Calculated properties

crystal; system; functional; remark; result
H2S adsorbed on Ge(110), with one H on each top Ge atom; coverage 0.74 per nm², intact; RPBE-D3//r2SCAN+rVV10; not checked against measurements; adsorption energy (negative if bound) -0.17 eV
Cl2 on TiN(111) with θ(O) = 1 ML in the next N lattice positions and θ(H) = 1/3 ML on top of the O; intact molecule, surface coverage 1.08 nm^-2; r2SCAN+rVV10; "not checked against measurements; an idealized termination; at best metastable, as a reacted form is lower in r2SCAN+rVV10"; adsorption energy (negative if bound) -0.49 eV
SiMe4 adsorbed on bare monoclinic ZrO2(-111); intact molecule, surface coverage 0.75 nm^-2; ωB97M-V//r2SCAN+rVV10; not checked against measurements; adsorption energy (negative if bound) -0.73 eV
cyclo[CH(CH3)CH2CH2CH2CH2]* on Ru(0001); -; r2SCAN+rVV10//rev-vdW-DF2; the same calculation in rev-vdW-DF2 missed its lab check; "adsorption energy (negative if bound) -0.96 eV; formation energy (against CH4(g) and H2(g)) 3.59 eV"
adsorbed AlCl3 on clean anatase-TiO2(001); intact molecule, surface coverage 0.78 nm^-2; RPBE-D3//r2SCAN+rVV10; "not checked against measurements; partly dissociated, with a bond stretched by over 18%; the real surface's reconstruction is left out; counts from the monomer, though the vapour can be largely dimers; a bond of the surface opens"; adsorption energy (negative if bound) -3.70 eV
2,2,6,6-tetramethyl-3,5-heptanedione (enol) adsorbed on amorphous SiO2 with 2.1 OSiMe3 and 2.1 OH per nm²; intact molecule, surface coverage 0.69 nm^-2; rev-vdW-DF2//r2SCAN+rVV10; "not checked against measurements; distant slab atoms move, so it may depend on the cell's size; one small patch, and a learned potential made the glass; the surface is metastable, as it has a lower form; at best metastable, as a reacted form is lower in r2SCAN+rVV10"; adsorption energy (negative if bound) -0.77 eV
acetylacetone (enol) adsorbed on aminated monoclinic HfO2(001), with 3.8 bridging NH2 and 3.8 bridging OH per nm²; coverage 0.95 per nm², intact; RPA+rSE@PBEsol//r2SCAN+rVV10; "not checked against measurements; the surface is metastable, as it has a lower form; at best metastable, as a reacted form is lower in r2SCAN+rVV10"; adsorption energy (negative if bound) -0.83 eV
HCl adsorbed on bare bixbyite Y2O3(111); coverage 0.52 per nm², intact; RPA@PBEsol//r2SCAN+rVV10; "not checked against measurements; at best metastable, as a reacted form is lower in r2SCAN+rVV10"; adsorption energy (negative if bound) -0.32 eV
Hf(NEtMe)4 adsorbed on fluorinated wurtzite ZnO(10-10), with 11.9 F per nm²; intact molecule, surface coverage 0.50 nm^-2; r2SCAN+rVV10; "not checked against measurements; the surface is metastable, as it has a lower form; a bond of the surface opens"; adsorption energy (negative if bound) -2.98 eV
CF2/CoSi2(111) adsorption system, bare substrate with Si-Co-Si trilayer termination; intact molecule, surface coverage 0.91 nm^-2; rev-vdW-DF2; "not checked against measurements; at best metastable, as a reacted form is lower in r2SCAN+rVV10"; adsorption energy (negative if bound) -2.30 eV
BH3 adsorbed on Si(111), with one H on each top Si atom; coverage 0.87 per nm², intact; r2SCAN+rVV10; "not checked against measurements; counts from the monomer, though the vapour can be largely dimers"; adsorption energy (negative if bound) -0.83 eV
cod adsorbed on Al-terminated θ-CuAl2(001); cod: 1,5-cyclooctadiene; r2SCAN+rVV10//rev-vdW-DF2; the same calculation in rev-vdW-DF2 missed its lab check; "adsorption energy (negative if bound) -1.48 eV; formation energy (against CH4(g) and H2(g)) 7.73 eV"
atomic F adsorbed on bare C54-TiSi2(001); coverage of 0.64 nm⁻²; rev-vdW-DF2; "not checked against measurements; the thin slab distorts; the surface is metastable, as it has a lower form"; "adsorption energy (negative if bound) -5.82 eV; adsorption energy (against half a free F2 molecule) -4.64 eV"
atomic Br adsorbed on Hf/N-terminated HfN(100); -; optB88-vdW//rev-vdW-DF2; "the same calculation in rev-vdW-DF2 missed its lab check; the program warned about an electronic state"; "adsorption energy (negative if bound) -4.35 eV; formation energy (against HBr(g) and H2(g)) -2.72 eV"
O2 adsorbed on bare hexagonal La2O3(0001); coverage 0.83 per nm², intact; HSE06-D3//r2SCAN+rVV10; not checked against measurements; adsorption energy (negative if bound) -0.14 eV
Ir(Me-amd)(CO)2 adsorbed on Al/Ir-terminated IrAl(110); Me-amd: N,N'-dimethylacetamidinate; optB88-vdW//rev-vdW-DF2; the same calculation in rev-vdW-DF2 missed its lab check; "adsorption energy (negative if bound) -3.04 eV; formation energy (against Ir(s), CH4(g), NH3(g), H2O(g) and H2(g)) 5.70 eV"